Computed values

LiGa (space group Fd-3m), r2SCAN structure by PBEsol + Boltzmann transport with a constant mean free path (remark: not checked against measurements) -> three-axis average of the transverse orbital MR at a field-mean free path product of 100 T nm 4.9 %, three-axis average of the transverse orbital MR at a field-mean free path product of 1000 T nm 160 %, orbital Δρ/ρ (B ∥ I, three-axis average, Bℓ = 100 T nm) 3.3 %, orbital Δρ/ρ (B ∥ I, three-axis average, Bℓ = 1000 T nm) 77 %
ThCr2Si2-type YIr2Si2, r2SCAN structure by r2SCAN+SOC + Boltzmann transport with a constant mean free path (remark: not checked against measurements) -> three-axis average of the transverse orbital MR at a field-mean free path product of 100 T nm 0.45 %, three-axis average of the transverse orbital MR at a field-mean free path product of 1000 T nm 17 %, orbital Δρ/ρ (B ∥ I, three-axis average, Bℓ = 100 T nm) 0.28 %, orbital Δρ/ρ (B ∥ I, three-axis average, Bℓ = 1000 T nm) 11 %
orthorhombic Re3B (space group Cmcm, orthorhombic), r2SCAN structure, axes a < c < b by HSE06 + Boltzmann transport with a constant mean free path (remark: not checked against measurements) -> three-axis average of the transverse orbital MR at a field-mean free path product of 100 T nm 2.2 %, three-axis average of the transverse orbital MR at a field-mean free path product of 1000 T nm 38 %, orbital Δρ/ρ (B ∥ I, three-axis average, Bℓ = 100 T nm) 1.2 %, orbital Δρ/ρ (B ∥ I, three-axis average, Bℓ = 1000 T nm) 17 %
TiSnSb (space group Fddd), r2SCAN structure, axes a < b < c by LAK + Boltzmann transport with a constant mean free path (remark: not checked against measurements) -> three-axis average of the transverse orbital MR at a field-mean free path product of 100 T nm 2.2 %, three-axis average of the transverse orbital MR at a field-mean free path product of 1000 T nm 53 %, orbital Δρ/ρ (B ∥ I, three-axis average, Bℓ = 100 T nm) 0.95 %, orbital Δρ/ρ (B ∥ I, three-axis average, Bℓ = 1000 T nm) 18 %